an isolated pair of neutral Be and O atoms, lowest electronic state found, classical scattering by the repulsive part of the potential, by centre-of-mass energy by scalar-relativistic MP2 (remark: not checked against measurements; less sure, as one determinant describes the pair poorly) -> σMT(E = 3000 eV) 0.0495 Å²
Σ13 (510)[001] symmetric tilt grain boundary in rock-salt MgO by HSE06 hybrid DFT (remark: not checked against measurements) -> grain-boundary energy, γGB 1.587 J m-2
non-crystalline In-Ga oxide of metal composition In:Ga = 3:1, In atom (bonded to 5 O; 3.71 Å from the defect) at an O vacancy (charge 0; the missing O was bonded to 1 In and 2 Ga; nearest metals Ga at 2.0 Å, In at 2.0 Å, Ga at 2.7 Å, Ga at 3.2 Å and In at 3.5 Å) by r2SCAN meta-GGA (remark: such values missed their lab check, which had only other elements; a learned potential made the glass) -> ¹¹⁵In NQCC (C_Q) 302 MHz, EFG asymmetry parameter η 0.64
C solute at the Σ5(310)[001] STGB in fcc Rh, one solute atom per 0.91 nm² by r2SCAN meta-GGA (remark: not checked against measurements) -> free-surface segregation energy, ΔE_seg^FS, relative to interstitial solute in bulk Rh, for the lowest-energy site on either fracture surface (negative = segregation favored) -1.41 eV
Pca2_1 ZrO₂ (011) slab in vacuum (8 cation layers), polar axis c, at -3% biaxial strain, bare, faces named by its polarization as cut by r2SCAN+rVV10 (remark: not checked against measurements) -> excess energy of the equally strained parent bulk over the zero-strain bulk monoclinic polymorph (P21/c) 107.6 meV per cation
gas-phase reaction [Ag(OtBu)]2 → 2 Ag(OtBu) by CCSD(T)//PBE0-D3(BJ) (remark: not checked against measurements) -> enthalpy change of dissociation at 298 K 187.0 kJ/mol
H-covered Si(001)-2×1, reaction GaCl3(g) + H* → GaCl2* + HCl(g) (exchange with a surface group; the two bonds swap partners) at a surface Ge atom next to Ge, 2.36 nm² cell by transition-state theory on ωB97M-V//r2SCAN+rVV10 with a CCSD(T) cluster correction (remark: not checked against measurements) -> log rate (base 10, s⁻¹ per free site) with the gas at 1 Torr as the initial state, at 400 °C -2.5, log rate (base 10, s⁻¹ per free site) with the gas at 1 Torr as the initial state, at 600 °C -1.4, log rate (base 10, s⁻¹ per free site) with the gas at 1 Torr as the initial state, at 800 °C -0.6, log rate (base 10, s⁻¹ per free site) with the gas at 1 Torr as the initial state, at 1000 °C 0.0, log10 of the rate coefficient in s⁻¹ for crossing the barrier out of the adsorbed state at 400 °C 3.8, log10 of the rate coefficient in s⁻¹ for crossing the barrier out of the adsorbed state at 600 °C 6.0
tantalum [No. 229], one chlorine atom captured by a single vacancy, vacancies in equilibrium, under 1 bar of Cl2, if no compound forms by RPBE on rescaled r2SCAN geometries (remark: not checked against measurements) -> log10 of the chlorine solubility (atoms per host atom) at 100 °C -29.7, log10 of the chlorine solubility (atoms per host atom) at 400 °C -18.1, log10 of the chlorine solubility (atoms per host atom) at 800 °C -12.7
free-standing HfO₂ slab (parent phase: tetragonal P42/nmc, orientation: (100), cation layers: 8), indexed on a 3.6 × 3.6 × 5.2 Å cell, with 3 × (O replaced by 2 F) on each face per 37 Å² cell by one-shot HSE06 on r2SCAN+rVV10 orbitals and geometries (remark: this method missed its lab check; it may have no barrier to the lower form; only metastable; the k-mesh can miss a band edge) -> bulk-based ionization potential (IP) of the surface with higher E_vac 10.88 eV, depth of the bulk valence band maximum below the lower of the two surface vacuum levels 10.71 eV
non-crystalline In-Ga oxide of metal composition In:Ga = 1:5, O atom (neighbours Ga at 1.84 Å (which has 4 O), Ga at 1.90 Å (5 O), Ga at 2.00 Å (5 O)), defect-free, quenched sample 2 by r2SCAN meta-GGA (remark: not checked against measurements; a learned potential made the glass) -> initial-state O 1s binding energy relative to the average for oxygen in the defect-free film -0.01 eV
clean Ru(0001) surface, bis(ethylcyclopentadienyl)ruthenium adsorbed on a full inhibitor layer of 1-hexyne (bound by BuCCH → C6H9* + ½ H2; 6.3 per nm²), less one molecule per cell,, 1.57 nm² cell, gas at 10 Pa by transition-state theory on r2SCAN+rVV10 (remark: not checked against measurements; with estimated vibrations) -> log10 of the equilibrium fractional coverage of the molecular (non-dissociated) precursor state at 250 °C, ignoring its reactions -9.1
single Mo adatom on Cu(100) with both in-plane lattice constants reduced by 3% by RPBE (remark: not checked against measurements) -> lowest hopping diffusion barrier 0.393 eV